r²SCAN run on TaSi [Cmme] finished: ρ_calc = 11.29 g/cm^3, formation energy with respect to competing phases = 360 meV atom⁻¹, cohesive energy per atom = 6.53 eV/atom, electronic density of states at the Fermi level N(E_F) = 0.58 per eV per atom
r2SCAN+U run on CrRh3O6 [P21/c] finished: ρ_calc = 7.46 g/cm^3, formation energy with respect to competing phases = 7 meV atom⁻¹
r2SCAN+rVV10 run on La2FeS4 [P-1] finished: ρ_calc = 4.74 g/cm^3, formation energy with respect to competing phases = 66 meV atom⁻¹, cohesive energy per atom = 5.57 eV/atom [measured: La2FeS4 (monoclinic superstructure): density 4.98 g/cm³ (X-ray density, X-ray diffraction)]
r2SCAN+rVV10 run on AgMgCdInTe4 [I-4] finished: ρ_calc = 5.35 g/cm^3, formation energy with respect to competing phases = 10 meV atom⁻¹, cohesive energy per atom = 2.91 eV/atom